Calculated properties

TiRh5Ga2 (space group I4/mmm, tetragonal) / r²SCAN / interband ε_2 at 3 eV 21 / interband ε_2 at 5 eV 6.1
BiSc3N2 (space group P63/mmc, hexagonal) / r²SCAN / N quadrupolar coupling magnitude 0.145 MHz / highest N NQR frequency 0.109 MHz
LaSeS (space group I4/mmm) / r²SCAN / calculated energy band gap 0.00 eV
MgCdSe2 (space group Cm, monoclinic) / r2SCAN+rVV10 / shear modulus 15.7 GPa / tensile modulus 42.8 GPa / Poisson's ratio σ 0.36 / calculated density 4.50 g cm⁻³ / hydrostatic bulk modulus 52.1 GPa / universal elastic anisotropy index 1.2
Ba2LaFe3O8 (space group P4/mmm) / r2SCAN+U / mean net atomic charge of Ba from Bader analysis 1.56 e / mean net atomic charge of La from Bader analysis 2.14 e / mean net atomic charge of Fe from Bader analysis 1.80 e / mean net atomic charge of O from Bader analysis -1.33 e
Rh4ZnGa3 (space group R-3m) / r²SCAN (remark: metallic, and in good metals electrons carry most of the heat) / bulk modulus divided by modulus of rigidity 2.23 / v_l 5.64 km/s / shear-wave speed c_s 2.99 km/s / average sound velocity 3.34 km/s / T_Debye 418 K / minimum lattice thermal conductivity 1.1 W m-1 K-1
Y3ZrSb5 (space group P63/mcm, hexagonal) / r2SCAN+rVV10 / mean atomic volume 25.9 Å³/atom
stannite-type CuZn2GaSe4 / r²SCAN / shear modulus 31.1 GPa / tensile modulus 80.8 GPa / Poisson's ratio σ 0.30 / calculated density 5.41 g cm⁻³ / hydrostatic bulk modulus 67.4 GPa / universal elastic anisotropy index 0.80
La3Ni2Zn7 (space group R-3m) / r²SCAN / interband ε_2 at 0.5 eV 102 / interband ε_2 at 0.75 eV 71 / interband ε_2 at 1 eV 40 / interband ε_2 at 1.25 eV 34 / interband ε_2 at 1.5 eV 30 / interband ε_2 at 2 eV 25
Tl2CaSnCl6 (space group R3, rhombohedral) / r2SCAN+rVV10 / mean atomic volume 30.2 Å³/atom
La2SnO2Se3 (space group Pnma) / r²SCAN / density-of-states mass of conduction electrons 0.46 m_0 / CB effective density of states at 300 K 7.8e+18 cm^-3 / gap to the next-higher conduction band 0.16 eV / effective mass of holes 1.4 m_0 / m_dh* 1.9 m_0 / effective density of states at the valence band edge at 300 K 6.3e+19 cm^-3
CrPt6Sn (space group P4/mmm) / r²SCAN / mean net atomic charge of Cr from Bader analysis 1.19 e / mean net atomic charge of Pt from Bader analysis -0.40 e / mean net atomic charge of Sn from Bader analysis 1.23 e
DyNiGe2 (space group Cmcm) / r²SCAN / resistivity–mean free path product along the worst axis 23.6 ×10⁻¹⁶ Ω m²
Eu2YbNbO6 (space group P21/c, monoclinic) / r²SCAN / 5d-projected electron count per Eu site in the occupied bands 0.9 / centre of gravity of the occupied Eu 5d states with respect to the top of the valence band -5.23 eV / 4f-projected electron count per Eu site in the occupied bands 6.7 / centre of gravity of the occupied Eu 4f states with respect to the top of the valence band -0.31 eV / 5d-projected electron count per Yb site in the occupied bands 1.0 / centre of gravity of the occupied Yb 5d states with respect to the top of the valence band -5.39 eV
Ag2BiScS4 (space group P2/m, monoclinic) / r²SCAN / bulk modulus divided by modulus of rigidity 4.11 / v_l 3.95 km/s / shear-wave speed c_s 1.69 km/s / average sound velocity 1.92 km/s / T_Debye 207 K / minimum lattice thermal conductivity 0.54 W m-1 K-1
NaLuO2 (space group R-3m, rhombohedral) / r²SCAN / energy above the ground-state hull 0.0 meV per atom / energy of cohesion 5.83 eV atom⁻¹ / calculated density 7.31 g cm⁻³
Ca6InO8 (space group Fm-3m, cubic) / r²SCAN / plasma energy ħω_p 0.82 eV / v_F,rms 1.10 ×10⁵ m/s / bulk resistivity × electron mean free path 85.1 ×10⁻¹⁶ Ω m² / transport spin polarization P_t -100 %
Sr2IrZn (space group R3m, rhombohedral) / r2SCAN+rVV10 / interband ε_2 at 0.5 eV 17 / interband ε_2 at 0.75 eV 23 / interband ε_2 at 1 eV 24 / interband ε_2 at 1.25 eV 19 / interband ε_2 at 1.5 eV 12 / interband ε_2 at 2 eV 9.8
V2CuGa (space group P4/mmm, tetragonal) / r²SCAN / volume-normalised absorption cross-section of a small spherical particle in water over 400–700 nm 10 μm²/μm³ / volume-normalised absorption cross-section of a small spherical particle in water over 700–1350 nm 5.3 μm²/μm³
Mg4CuAg2 (space group R-3m, rhombohedral) / r²SCAN / d_NN(Mg–Ag) 2.72 Å / d_NN(Mg–Cu) 2.78 Å
ZrTaS4 (space group C2/m, monoclinic) / r2SCAN+rVV10 / compression modulus 44 GPa
Fr2Cd2S3 (space group C2/m, monoclinic) / r2SCAN+rVV10 / b-axis hole effective mass 0.66 m_0 / effective hole mass along a direction tilted 15° from the normal to the a–b plane 4.2 m_0
YHfPt6 (space group P4/mmm) / r²SCAN / compression modulus 214 GPa
LiYMg2S4 (space group P2/m) / r²SCAN / zz component of the Li electric-field-gradient tensor in its principal axis system 0.016 ×10²¹ V/m² / η_Q(Li) 0.25 / Li quadrupolar coupling magnitude 0.015 MHz / highest Li NQR frequency 0.008 MHz / zz component of the Y electric-field-gradient tensor in its principal axis system -3.15 ×10²¹ V/m² / η_Q(Y) 0.10
TaMn2Pt8 (space group C2/m, monoclinic) / r²SCAN / net magnetization 0.00 μ_B/atom
AuSb2P (space group Cm, monoclinic), 121Sb Mössbauer parameters / r²SCAN / average isomer shift relative to InSb -2.55 mm/s
Hf2VMn3 (space group R-3m, rhombohedral) / r²SCAN / zz component of the Hf electric-field-gradient tensor in its principal axis system -4.43 ×10²¹ V/m² / η_Q(Hf) 0.00 / Hf quadrupolar coupling magnitude 361 MHz / highest Hf NQR frequency 77.4 MHz / zz component of the V electric-field-gradient tensor in its principal axis system -0.95 ×10²¹ V/m² / η_Q(V) 0.00
C12H11N3OS (space group P-1, triclinic) / r2SCAN+rVV10 / energy separation between the two highest valence bands 0.21 eV
Ca2PdCu3Ga4 (space group P-4m2, tetragonal) / r²SCAN / real dielectric function ε_1(633 nm) -17 / imaginary part of the dielectric function at 633 nm 14
La3CuGa3Ge2 (space group P-62m) / r²SCAN / L* value 82 / CIELAB a* (+ red, − green) -1 / b* value 5 / colour coordinate C* (CIELAB) 5
La2In3Sn (space group Pmm2, orthorhombic) / r²SCAN / formation enthalpy -0.66 eV atom⁻¹
CsYbTe4 (space group P4/nbm, tetragonal) / r2SCAN+rVV10 / net magnetization 0.00 μ_B/atom